Within HSE, tetragonal calcium thorium vanadium oxide (CaThV2O8) in I-4m2 is found to have a calculated band gap of 4.67 eV.
sillenite-type Bi12SiO20 was studied in G0W0 with spin-orbit coupling, where its calculated band gap equals 3.54 eV. When Bi12SiO20 (I23) is measured, the band gap is 3.25 eV (300 K, photocurrent excitation).
orthorhombic Zr3O3N2 in Cmcm was studied in DD-r²SCANH with spin-orbit coupling, where its calculated band gap equals 4.65 eV.
tetragonal cesium cadmium tin telluride (Cs2CdSnTe4) in I-42m was studied in HSE, where its calculated band gap equals 1.70 eV.
monoclinic barium rhodium silicide (BaRh2Si9) in C2/c was studied in HSE, where its calculated band gap equals 0.34 eV.
monoclinic scandium oxide (ScO2) in C2/m was studied in an optimally tuned hybrid, where its calculated band gap equals 5.99 eV.
orthorhombic Ag2HgSiSe3S in Pmn21 was studied in an optimally tuned hybrid with spin-orbit coupling, where its calculated band gap equals 1.53 eV.
Within HSE, elpasolite Cs2NaScF6 in Fm-3m is found to have a calculated band gap of 9.44 eV.
Within r²SCAN+rVV10, CuHg2BS4 in I-42m is found to have a calculated band gap of 0.50 eV.
Within HSE, tetragonal magnesium manganese telluride (Mg3MnTe4) in P-4m2 is found to have a calculated band gap of 3.28 eV.
Within vdW-DF-cx, TiAl3-type TaGa3 is found to have a calculated band gap of 0.00 eV.
Within HSE, Ca5Si2N6 in C2/m is found to have a calculated band gap of 3.72 eV.
SrIn2P2 in P63/mmc was studied in HSE, where its calculated band gap equals 0.94 eV.
CaB2C6 in Fmm2 was studied in HSE, where its calculated band gap equals 1.04 eV.
tetragonal ordered Mg0.25Hg0.5Cd0.25S in I-42m was studied in HSE, where its calculated band gap equals 1.73 eV.
MnTi2O6 in C2/m was studied in r²SCAN+U, where its calculated band gap equals 1.87 eV.
Zn3Al2Te6 in C2 was studied in G0W0 with spin-orbit coupling, where its calculated band gap equals 2.48 eV.
Ag2CdO4 in I41/amd was studied in r²SCANh, where its calculated band gap equals 1.69 eV.
Within HSE, triclinic DyMoO4Br in P-1 (remark: 4f levels left out) is found to have a calculated band gap of 2.93 eV.
rhombohedral PTeSe3 in R3m was studied in r²SCAN+rVV10, where its calculated band gap equals 0.00 eV.
orthorhombic ZnAlSbTe in Pmn21 was studied in HSE, where its calculated band gap equals 2.14 eV.
triclinic Mg2V2O7 was studied in HSE, where its calculated band gap equals 4.32 eV.
rhombohedral strontium molybdenum oxide (Sr4MoO6) in R-3c was studied in HSE, where its calculated band gap equals 1.79 eV.
defect chalcopyrite ZnAl2Te4 was studied in G0W0 with spin-orbit coupling, where its calculated band gap equals 2.68 eV.